{"formula": "PtNiSb4", "sg": "P2/m", "xc": "WC", "remark": "doubtful: it includes the strain energy of another functional's geometry", "E_f [eV/atom]": -0.2}
{"formula": "Fe3Co8NiPd", "sg": "Cm", "xc": "PBEsol", "DOS within ~0.4 eV of EF [states/eV per atom]": 1.071, "spin polarization ratio near the Fermi energy [%]": -50.17, "largest local magnetic moment (spin contribution) [μB]": 2.652, "alloy formation enthalpy from the C2/m parent compounds Fe3Co8Ni2 and Fe3Co8Pd2 [meV per atom]": 2.547}
{"formula": "InGa2TeSe2", "sg": "Cm", "case": "two-dimensional crystal, 1 layer thick", "xc": "rev-vdW-DF2", "remark": "doubtful", "electron affinity (EA) [eV]": 4.3}
{"formula": "PdAl4Si", "sg": "R-3m", "case": "substitutional gallium impurity at the aluminum site (Ga_Al) (4-fold site), 1/16 substitution", "xc": "r2SCAN", "a-axis lattice constant [Å]": 4.228, "lattice parameter c [Å]": 20.30, "average distance from the impurity site to the 4 nearest atoms [Å]": 2.584, "relative change in mean atomic volume [%]": 0.122}
{"formula": "Mg2NiAg", "sg": "Fm-3m", "case": "neutral silver-site vacancy (V_Ag), 32-site supercell, all Δμ = 0 relative to the elemental phases", "xc": "MS-PBEl", "formation energy E_f [eV]": 0.8}
{"formula": "Y2SnN", "sg": "P63/mmc", "case": "O substituting for N, 1 in 8", "xc": "r²SCAN+D3(BJ)-ATM", "substitution energy E_sub [eV]": -2.2}
{"formula": "Ir5InGa4", "sg": "P4/mmm", "case": "(101) slab, 11.8 Å thick layer", "xc": "LDA", "remark": "doubtful: it includes the strain energy of another functional's geometry", "specific surface energy [J m-2]": 2.6}
{"formula": "In6GaBi", "sg": "P4/mmm", "xc": "LDA", "DOS within ~0.4 eV of EF [states/eV per atom]": 0.456}
{"formula": "VCr3", "sg": "Cmcm", "case": "(001) slab, 8.1 Å thick layer", "xc": "optPBE-vdW", "vacuum work function [eV]": 4.9}
{"formula": "ScAuGa", "sg": "P6_3/mmc", "case": "neutral gallium-on-scandium antisite defect (Ga_Sc), 36-atom supercell", "xc": "r2SCAN", "mean outward relaxation of the nearest neighbours around the defect [Å]": -0.037, "greatest distance moved by any host atom [Å]": 0.231}
{"formula": "MgPb2SnS4", "sg": "P-1", "case": "substitutional bismuth impurity at the magnesium site (Bi_Mg), 1/4 substitution", "xc": "HSE06", "remark": "doubtful", "substitution energy E_sub [eV]": 3.1}
{"formula": "Pb3Sn2HgTe6", "sg": "Pm", "xc": "PBEsol", "remark": "doubtful: the average over energy may be far from the value at the Fermi level itself, and can even change the other way", "DOS within ~0.4 eV of EF [states/eV per atom]": 0.249}